OFR2 run on Au7Bi (space group Fm-3m), Sn substituting for Bi, 1 in 4 (remark: doubtful: it includes the strain energy of another functional's geometry) finished: energy of substitution = -0.69 eV
HSE12 run on BaZnCl4 (space group Pbcn), (001) surface, 10.2 Å film (remark: doubtful: it includes the strain energy of another functional's geometry) finished: E_surf = 0.16 J/m^2
DFT-HSE06 run on Sc₅Pd₂As (space group Fmmm), neutral Pd antisite on the Sc site (PdSc) (11-fold site), calculated in a cell of 32 atoms finished: DOS within ~0.4 eV of E_F = 0.576 states/eV per atom
vdW-DF3-opt2 run on Hf₃Si₂, (101) thin film, ~8 Å thick, outermost Hf replaced by Ta finished: calculated bandgap energy = 0.00 eV